Simulation summary

As1 P2 Ru3 Ti3(011) surface (Pnma) / r2SCAN+rVV10 / surface energy per unit area 2.2 J m-2
Ag1 O7 Si2 Ta1(102) surface (P4bm) / r2SCAN (remark: perhaps lowered by a distortion) / surface energy per unit area 1.3 J m-2
La4 O5 (I4/m) / PBEsol / E_form -3.0 eV/atom
Fe1 Po1 Zr1 (F-43m), temperature: 300 / Boltzmann equation in r2SCAN / average lattice thermal conductivity at 300 K (r2SCAN) 16.61 W m⁻¹ K⁻¹ / minimum over directions of the lattice thermal conductivity κ_l at 300 K from r2SCAN Boltzmann transport 16.61 W m⁻¹ K⁻¹ / κ_ph anisotropy ratio (max/min, 300 K, r2SCAN-BTE) 1.00 / mean relative phonon linewidth at 300 K (BTE, r2SCAN) 0.67 % / off-diagonal fraction κ_OD/κ_L at 300 K (BTE, r2SCAN) 0.77 %
Cu3 Ga1 Zn2 (P3m1) / r2SCAN / rms electron velocity at the Fermi level 9.26 10⁵ m/s / plasma frequency for light polarized along a 4.00 eV / ħω_p,b 4.00 eV / ω_p,c 4.53 eV
Bi2 Ga1 O5 (C2/c) / r2SCAN / E_form -1.4 eV/atom
Al1 O4 W1(011) surface (Pmn2_1) / r2SCAN+U (remark: may be polar) / surface energy per unit area 1.1 J m-2
Al1 Ni1 Ta1(110) surface (F-43m), without spin polarization / r2SCAN / surface energy per unit area 2.8 J m-2
aluminum orthoarsenate (AlAsO4) (I-4) / TASK / computed TASK lowest direct band gap minus fundamental band gap 0.00 eV
TiTa2O6 (P42/mnm), double counting: following, kelvin: 600 / PBEsol+DMFT at 600 K / spectral weight on magnetic ions normalised to the total at the poorer edge of the DMFT energy gap, assigned 0 if there is no gap or a broad band sets it 33 %
K1 La3 Sr1 Te10 (I4mm) / rev-vdW-DF2 / magnetization M 0.0 μ_B/atom
Mg1 N5 Sc2 Zr2 (Immm) / r2SCAN / magnetization M 0.0 μ_B/atom